Task: estimate the r2SCAN meta-GGA result for the complex formed by carbon on the silicon site and substitutional aluminum on the silicon site in 4H-SiC (4H polytype, charge -1, C1 symmetry, local vibrational mode: the highest of 3, mostly of atoms other than the defect's C, in a phonon gap).
Answer: fractional contribution to the mode kinetic energy from one C neighbor 1.68 Å from the defect's C 0.30, fractional contribution to the mode kinetic energy from one C neighbor 1.69 Å from the defect's C 0.18, fractional contribution to the mode kinetic energy from one C neighbor 1.71 Å from the defect's C 0.09, fraction of the mode's kinetic energy localized on the defect's C atom 0.06 and fractional contribution to the mode kinetic energy from one C neighbor 1.63 Å from the defect's C 0.03

Task: estimate the r2SCAN meta-GGA result for substitutional phosphorus on the gallium site in GaN (charge +2, C3v symmetry, local vibrational mode: the 3rd highest of 5, mainly a stretch of N-P) (remark: may lie within the host's longitudinal optical band).
Answer: normalized kinetic energy distribution (KED) weight in the mode for a neighboring N atom 1.70 Å away from the defect's P 0.53, fraction of the mode's kinetic energy localized on the defect's P atom 0.24 and tilt of the defect P atom's oscillation direction away from the c-axis 1 deg

Task: estimate the r2SCAN meta-GGA result for C on Si's site next to interstitial Cl in diamond cubic Si in Fd-3m (charge +1, C1 symmetry, local vibrational mode: the 3rd highest of 3).
Answer: fraction of the mode's kinetic energy localized on the defect's C atom 0.76, mode KE fraction on one Si (2.03 Å from defect C) 0.07, mode KE fraction on one Si (2.04 Å from defect C) 0.05, mode KE fraction on one Si (1.93 Å from defect C) 0.04, mode KE fraction on one Si (2.01 Å from defect C) 0.03 and displacement angle θ relative to ⟨110⟩ (defect C) 6 deg

Task: estimate the r2SCAN meta-GGA result for the complex formed by substitutional phosphorus on the silicon site and substitutional carbon on the silicon site in alpha-quartz SiO$_2$ (charge +1, C1 symmetry, local vibrational mode: the 2nd highest of 4).
Answer: fraction of the mode's kinetic energy localized on the defect's C atom 0.66, normalized kinetic energy distribution (KED) weight in the mode for a neighboring O atom 1.29 Å away from the defect's C 0.14, normalized kinetic energy distribution (KED) weight in the mode for a neighboring O atom 1.28 Å away from the defect's C 0.12, normalized kinetic energy distribution (KED) weight in the mode for a neighboring O atom 1.27 Å away from the defect's C 0.04 and tilt of the defect C atom's oscillation direction away from the c-axis 66 deg